Simulation summary

r2SCAN+rVV10 gives Cs4As3 (space group Cmcm, #63) a max. atomic moment of 0.12 μB and a J_s of 0.00 T. r2SCAN meta-GGA predicts that SnV2O6 (space group P-31m, #162) has a max. atomic moment of 0.77 μB, a J_s of 0.25 T, an absolute spin polarisation at the Fermi level of 100 % and an energetic preference for ferromagnetism over the lowest-lying alternative ordering of 19 meV per magnetic atom. r2SCAN meta-GGA predicts that Fe13Ge2 (space group C2/m, #12) has a max. atomic moment of 2.78 μB, a J_s of 2.18 T, an absolute spin polarisation at the Fermi level of 27 % and an energetic preference for ferromagnetism over the lowest-lying alternative ordering of 75 meV per magnetic atom. r2SCAN meta-GGA gives Fe2NiB (space group I-4, #82) a max. atomic moment of 2.68 μB, a J_s of 1.67 T, an absolute spin polarisation at the Fermi level of 52 % and an energetic preference for ferromagnetism over the lowest-lying alternative ordering of 78 meV per magnetic atom.